Calculated properties

## Mn4ZnGeN2 (P-6m2)
r2SCAN meta-GGA results
quadrupole coupling size (Ge): 73.0 MHz
highest NQR line (Ge): 12.0 MHz
field gradient Vzz (N): 0.27 ×10²¹ V/m²
field gradient's asymmetry (N): 0.57
quadrupole coupling size (N): 0.134 MHz
highest NQR line (N): 0.120 MHz

## Tb2O2S (P-3m1)
r2SCAN meta-GGA results
quadrupole coupling size (S): 2.59 MHz
highest NQR line (S): 1.30 MHz

## Rb3BAs2 (C2/c)
r2SCAN+rVV10 results
quadrupole coupling size (As): 20.1 MHz
highest NQR line (As): 10.2 MHz

## AlVWO6 (P-31c)
r2SCAN+U results
quadrupole coupling size (O): 2.04 MHz
highest NQR line (O): 0.559 MHz

## NiInGaO4 (Imma)
r2SCAN+U results
quadrupole coupling size (In): 43.3 MHz
highest NQR line (In): 6.61 MHz
field gradient Vzz (Ga): -1.35 ×10²¹ V/m²
field gradient's asymmetry (Ga): 0.62
quadrupole coupling size (Ga): 5.60 MHz
highest NQR line (Ga): 2.98 MHz

## MgCo2Sn4 (R-3m)
r2SCAN meta-GGA results
quadrupole coupling size (Co): 17.8 MHz
highest NQR line (Co): 3.81 MHz

## BaHf(PO4)2 (P-3)
r2SCAN meta-GGA results
quadrupole coupling size (Hf): 936 MHz
highest NQR line (Hf): 201 MHz
field gradient Vzz (P): -3.11 ×10²¹ V/m²
field gradient's asymmetry (P): 0.00

## SrCaPdAl (R3m)
r2SCAN+rVV10 results
quadrupole coupling size (Ca): 0.421 MHz
highest NQR line (Ca): 0.090 MHz
field gradient Vzz (Pd): 3.79 ×10²¹ V/m²
field gradient's asymmetry (Pd): 0.00
quadrupole coupling size (Pd): 60.4 MHz
highest NQR line (Pd): 18.1 MHz

## Ca2Pd4ZnSn3 (P-4m2)
r2SCAN meta-GGA results
quadrupole coupling size (Zn): 7.46 MHz
highest NQR line (Zn): 2.24 MHz

## ZrTaAu (P4/nmm)
r2SCAN meta-GGA results
quadrupole coupling size (Ta): 1367 MHz
highest NQR line (Ta): 293 MHz

## Ba3Ga2Ge4O14 (P321)
r2SCAN meta-GGA results
quadrupole coupling size (Ga): 29.6 MHz
highest NQR line (Ga): 14.8 MHz

## Pd7InBi2Te2 (I4/mmm)
r2SCAN meta-GGA results
quadrupole coupling size (Bi): 489 MHz
highest NQR line (Bi): 81.5 MHz

## MgCrSnCl6 (Cc)
r2SCAN+U+rVV10 results
quadrupole coupling size (Cr): 25.9 MHz
highest NQR line (Cr): 13.0 MHz
field gradient Vzz (Sn): 4.38 ×10²¹ V/m²
field gradient's asymmetry (Sn): 0.54

## Ga2GeBr8 (C2/m)
r2SCAN+rVV10 results
quadrupole coupling size (Ge): 7.60 MHz
highest NQR line (Ge): 1.17 MHz

## KRuBr6 (F-43m)
r2SCAN+rVV10 results
quadrupole coupling size (Ru): 0.150 MHz
highest NQR line (Ru): 0.045 MHz
field gradient Vzz (Br): 40.2 ×10²¹ V/m²
field gradient's asymmetry (Br): 0.11
quadrupole coupling size (Br): 300 MHz
highest NQR line (Br): 150 MHz

## ScMoB2 (Pmc21)
r2SCAN meta-GGA results
quadrupole coupling size (Mo): 4.00 MHz
highest NQR line (Mo): 1.17 MHz

## Nb8Co2RhSb4 (I-42m)
r2SCAN meta-GGA results
quadrupole coupling size (Sb): 83.2 MHz
highest NQR line (Sb): 24.9 MHz

## ZnGaAlTe2Se2 (P1)
r2SCAN+rVV10 results
quadrupole coupling size (Ga): 1.84 MHz
highest NQR line (Ga): 0.925 MHz
field gradient Vzz (Al): -0.27 ×10²¹ V/m²
field gradient's asymmetry (Al): 0.86
quadrupole coupling size (Al): 0.944 MHz
highest NQR line (Al): 0.255 MHz

## LaIn2GaI6 (R3)
r2SCAN+rVV10 results
quadrupole coupling size (Ga): 3.06 MHz
highest NQR line (Ga): 1.53 MHz

## Sc2H4S (R-3m)
r2SCAN meta-GGA results
quadrupole coupling size (S): 4.29 MHz
highest NQR line (S): 2.15 MHz

## Mn(SO4)F (C2/c)
r2SCAN+U results
quadrupole coupling size (S): 2.90 MHz
highest NQR line (S): 1.46 MHz
field gradient Vzz (F): 14.6 ×10²¹ V/m²
field gradient's asymmetry (F): 0.28

## CsAlVO(PO4)2·H2O (P21/c)
r2SCAN+U results
quadrupole coupling size (Al): 2.17 MHz
highest NQR line (Al): 0.619 MHz
field gradient Vzz (V): 6.47 ×10²¹ V/m²
field gradient's asymmetry (V): 0.10
quadrupole coupling size (V): 8.14 MHz
highest NQR line (V): 1.74 MHz

## RbCrIO6 (C2)
r2SCAN meta-GGA results
quadrupole coupling size (Cr): 25.8 MHz
highest NQR line (Cr): 12.9 MHz
field gradient Vzz (I): 10.4 ×10²¹ V/m²
field gradient's asymmetry (I): 0.10
quadrupole coupling size (I): 173 MHz
highest NQR line (I): 51.7 MHz

## Zn2SnSiN4 (I-4)
r2SCAN meta-GGA results
quadrupole coupling size (N): 1.23 MHz
highest NQR line (N): 1.13 MHz